Calculated properties

- step in which adsorbed NH3 and adsorbed Cl react to give adsorbed NH2 and adsorbed HCl on Si/Ti-terminated Ti5Si3(0001): rev-vdW-DF2 (remark: not checked against measurements; the program warned about an electronic state) reaction energy with each species adsorbed separately 2.03 eV
- Y on Al's site in a stack of amorphous Al2O3 between Ru(0001) electrodes, 2.4 Å from the electrode's outer plane at interface 1, at a site bonded to 3 O + 2 Ru, 10.5×10¹³ per cm²: HSE06 (remark: one site in one model; run without spin) number of electrons the electrode gains from the defect, from Bader analysis 0.07, Bader partial charge of Y 2.05 e
- amorphous Ga-Zn oxide (Ga:Zn = 5:1), O atom (neighbours Ga at 1.81 Å (which has 4 O), Ga at 1.90 Å (3 O), Zn at 1.96 Å (4 O); 3.1 Å from the defect) at an O vacancy (charge 0; the missing O was bonded to 3 Ga; nearest metals Ga at 1.5 Å, Ga at 1.5 Å, Ga at 2.4 Å, Ga at 2.9 Å and Ga at 3.3 Å): LAK ΔSCF on r2SCAN geometries (remark: not checked against measurements; a learned potential made the glass) O 1s core-level shift (CLS) from the mean O binding energy in the pristine film -0.48 eV
- CuAl2 (I4/mcm), free-standing 0.75 nm thick (101) film, 12 atomic layers, both faces Al-terminated and cut 0.34 Å above the next Cu layer, with 4.3 O atoms/nm² adsorbed in an ordered layer on the top face, 300 K, current along [1-1-1]: PBEsol on rescaled r2SCAN geometries (remark: not checked against measurements) ballistic Landauer conductance per unit width at μ − E_F = -0.2 eV 5.32 G₀/nm, ballistic Landauer conductance per unit width at μ − E_F = -0.1 eV 4.71 G₀/nm, ballistic Landauer conductance per unit width at μ − E_F = +0.1 eV 4.61 G₀/nm, ballistic Landauer conductance per unit width at μ − E_F = +0.2 eV 5.49 G₀/nm
- SiC (P63mc), Ge on Si's site at the C core of the basal 90° Shockley partial, 4H polytype, Burgers vector 1/3⟨1-100⟩, line along ⟨11-20⟩, glide plane (0001), core structure: glide set, with the single-period reconstruction, one defect per 12.3 Å of line: dielectric-dependent r2SCAN hybrid on r2SCAN geometries (remark: the same calculation in r2SCAN missed its lab check in Si) binding energy to the dislocation in charge state 0 (positive = attractive) 0.26 eV
- amorphous multicomponent oxide with In, Ga and Zn cations in a mole ratio of 3:2:1, O atom (neighbours Ga at 2.08 Å (which has 6 O), In at 2.12 Å (6 O), Ga at 2.19 Å (5 O), In at 2.28 Å (6 O); 3.9 Å from the defect) at interstitial H (charge -1; as H on metal; nearest metals Ga at 1.7 Å, Ga at 1.9 Å, Ga at 2.8 Å, Ga at 2.9 Å and In at 3.3 Å): HSE06 on r2SCAN geometries (remark: such values missed their lab check; a learned potential made the glass; usually not the lowest form at this charge) NQCC C_Q for ¹⁷O -1.72 MHz, η_Q 0.80
- SiH2Cl2* on Ni/Si-terminated NiSi(111) precovered with 7.8 Ni*/nm², 1.16 nm² cell: optB88-vdW//rev-vdW-DF2 (remark: the same calculation in rev-vdW-DF2 missed its lab check on clean surfaces; a pose with a barely broken bond is lower; an adsorbed state may be short-lived; it may split as it lands) binding energy to the surface (negative if bound) -1.70 eV
- In2O3 in the amorphous state, H atom (neighbours In at 1.90 Å (which has 5 O), In at 1.92 Å (5 O), In at 2.37 Å (5 O); nearest O at 2.60 and 2.72 Å) at an O vacancy holding one H (charge +1; as H on metal; the missing O was bonded to 4 In; nearest metals In at 2.0 Å, In at 2.1 Å, In at 2.2 Å, In at 2.9 Å and In at 3.5 Å): r2SCAN (remark: such values missed their lab check, which had only other elements; a learned potential made the glass) C_Q(²H) 0.059 MHz, η_Q 0.37
- gallium zinc oxide (amorphous, 1 Ga per 2 Zn), O atom (bonded to 1 Ga and 2 Zn; 1.52 Å from the defect) at interstitial H (charge +1; as a hydroxyl; nearest metals Ga at 2.2 Å, Ga at 2.4 Å, Zn at 2.5 Å, Zn at 2.7 Å and Zn at 2.9 Å): LAK on r2SCAN geometries (remark: such values missed their lab check; a learned potential made the glass) NQCC C_Q for ¹⁷O -3.65 MHz
- ScAl7N8 (Cm), K atom occupying a Sc lattice site, an ordered alloy: DD-RSH-CAM highest stable charge state 2 e, lowest thermodynamically stable charge state -2 e
- germanium (Ge) (Fd-3m), Fe on an interstitial site at the Shockley partial with a 90° angle between Burgers vector and dislocation line, Burgers vector 1/6⟨112⟩, line along ⟨110⟩, glide plane (111), core structure: glide set, with the double-period reconstruction, one defect per 16.1 Å of line: HSE06 on r2SCAN geometries (remark: the same calculation in r2SCAN missed its lab check in Si; an electronic state is unsure) binding energy to the dislocation in charge state +1 (positive = attractive) 0.25 eV, binding energy to the dislocation in charge state 0 (positive = attractive) 0.75 eV
- reaction Ru(dmpd)2* + O* → Ru(CH3C(CH)CHC(CH2)CH3)(dmpd)* + OH* on Ru(0001) precovered with 7.5 O per nm², 1.59 nm² cell, dmpd: 2,4-dimethylpentadienyl: rev-vdW-DF2 (remark: this method missed its lab check on clean surfaces' barriers; the clean surface's cell may differ in width) ΔE_a,app (covered − clean), with gas-phase reference states 0.67 eV
- gaseous Al(OAc), name: (acetato)aluminium: binary-encounter-Bethe (BEB) theory on G0W0 levels//ωB97X-D3(BJ) (remark: not checked against measurements) total cross section for ionization by electron impact at 70 eV 10.8 Å², total cross section for ionization by electron impact at 100 eV 10.6 Å², total cross section for ionization by electron impact at 200 eV 8.51 Å², total cross section for ionization by electron impact at 500 eV 5.07 Å², total cross section for ionization by electron impact at 1000 eV 3.10 Å²
- indium gallium oxide (amorphous, 1 In per 5 Ga), Ga atom (neighbours O at 1.80, 1.83, 1.86 and 2.05 Å; nearest metal In at 3.02 Å; 2.29 Å from the defect) at an O vacancy (charge +2; the missing O was bonded to 1 In and 2 Ga; nearest metals Ga at 1.7 Å, Ga at 2.3 Å, In at 2.5 Å, Ga at 3.0 Å and Ga at 3.2 Å): LAK on r2SCAN geometries (remark: such values missed their lab check; a learned potential made the glass) gallium-71 quadrupolar coupling C_Q 28.7 MHz, η_Q 0.68
- α-cristobalite SiO2(101) with 4.9 single silanols per nm², band of the O-H stretch of OH bonded to Ru and Si (one mode per cell) at the reacting site after the step O-Ru(C5H5)* + H2O → O-Ru(OH)* + CpH (earlier: RuCp2 binds at O-H and loses Cp as CpH), 1.6 nm² cell: PBEsol (remark: such values missed their lab check in r2SCAN+rVV10; the product may have lower forms) vibrational frequency in the harmonic approximation 3564 1/cm
- NiCl adsorbed on Si-terminated NiSi2(111) precovered with 7.8 H per nm², 1.15 nm² cell: RPBE//rev-vdW-DF2 (remark: the same calculation in rev-vdW-DF2 missed its lab check on clean surfaces; an adsorbed state may be short-lived) formation energy w.r.t. Ni(s) + HCl(g) + H2(g) -0.27 eV, adsorption energy relative to that on the clean surface (positive = destabilized) 0.88 eV